Ti₃VO in Pm3̄m, No. 221 was studied in r²SCAN (remark: the magnetic order is undecided), where its largest atom-resolved magnetic moment equals 1.00 Bohr magnetons, its magnetisation μ_0M equals 0.00 T, its abs((N_↑ − N_↓)/(N_↑ + N_↓)) at E_F equals 0.00 % and its magnetic energy difference ΔE = E_other − E_FM (lowest-energy other order) equals 0.0 meV per magnetic atom.
Within r²SCAN, Mn₆N in C2/m, No. 12 is found to have a largest atom-resolved magnetic moment of 3.29 Bohr magnetons, a magnetisation μ_0M of 0.00 T, an abs((N_↑ − N_↓)/(N_↑ + N_↓)) at E_F of 0.00 % and a magnetic energy difference ΔE = E_other − E_FM (lowest-energy other order) of -206 meV per magnetic atom.
Within r²SCAN, Ba₂₄MnSn₇O₄₀ in I4̄, No. 82 (remark: the magnetic order is undecided) is found to have a largest atom-resolved magnetic moment of 2.26 Bohr magnetons, a magnetisation μ_0M of 0.03 T and a magnetic energy difference ΔE = E_other − E_FM (lowest-energy other order) of 0.0 meV per magnetic atom.
Within r²SCAN, Ba₂VSe₄ in Pnma, No. 62 (remark: the magnetic order is undecided) is found to have a largest atom-resolved magnetic moment of 0.97 Bohr magnetons, a magnetisation μ_0M of 0.05 T, an abs((N_↑ − N_↓)/(N_↑ + N_↓)) at E_F of 100 % and a magnetic energy difference ΔE = E_other − E_FM (lowest-energy other order) of 4 meV per magnetic atom.
Within r²SCANh, Mg₁₆PS₁₅ in Fmm2, No. 42 (remark: the magnetic order is undecided) is found to have a largest atom-resolved magnetic moment of 0.40 Bohr magnetons, a magnetisation μ_0M of 0.02 T and a magnetic energy difference ΔE = E_other − E_FM (lowest-energy other order) of 0.0 meV per magnetic atom.
Within r²SCAN, K3MnO4 in I-42m is found to have a largest atom-resolved magnetic moment of 1.47 Bohr magnetons, a magnetisation μ_0M of 0.00 T and a magnetic energy difference ΔE = E_other − E_FM (lowest-energy other order) of -1 meV per magnetic atom.
Sc₄Co₃Ru in Im3̄m, No. 229 was studied in r²SCAN, where its largest atom-resolved magnetic moment equals 1.13 Bohr magnetons, its magnetisation μ_0M equals 0.00 T, its abs((N_↑ − N_↓)/(N_↑ + N_↓)) at E_F equals 0.00 % and its magnetic energy difference ΔE = E_other − E_FM (lowest-energy other order) equals -7 meV per magnetic atom.
Within r²SCAN, Y₅In₂O in Pnma, No. 62 (remark: the magnetic order is undecided) is found to have a largest atom-resolved magnetic moment of 0.10 Bohr magnetons, a magnetisation μ_0M of 0.06 T and an abs((N_↑ − N_↓)/(N_↑ + N_↓)) at E_F of 0.00 %.
Within r²SCAN, MnAl₃ in P1̄, No. 2 is found to have a largest atom-resolved magnetic moment of 2.70 Bohr magnetons, a magnetisation μ_0M of 0.00 T, an abs((N_↑ − N_↓)/(N_↑ + N_↓)) at E_F of 0.00 % and a magnetic energy difference ΔE = E_other − E_FM (lowest-energy other order) of -60 meV per magnetic atom.
Within r²SCAN, Sc₂O in P3̄m1, No. 164 is found to have a largest atom-resolved magnetic moment of 0.27 Bohr magnetons, a magnetisation μ_0M of 0.00 T, an abs((N_↑ − N_↓)/(N_↑ + N_↓)) at E_F of 0.00 % and a magnetic energy difference ΔE = E_other − E_FM (lowest-energy other order) of -40 meV per magnetic atom.
Ba2VS4 in P21/m was studied in r²SCAN+rVV10 (remark: the magnetic order is undecided), where its largest atom-resolved magnetic moment equals 0.85 Bohr magnetons and its magnetisation μ_0M equals 0.06 T.
HfMnGe in P6̄2m, No. 189 was studied in r²SCAN, where its largest atom-resolved magnetic moment equals 3.35 Bohr magnetons, its magnetisation μ_0M equals 0.66 T, its abs((N_↑ − N_↓)/(N_↑ + N_↓)) at E_F equals 2 % and its magnetic energy difference ΔE = E_other − E_FM (lowest-energy other order) equals 84 meV per magnetic atom.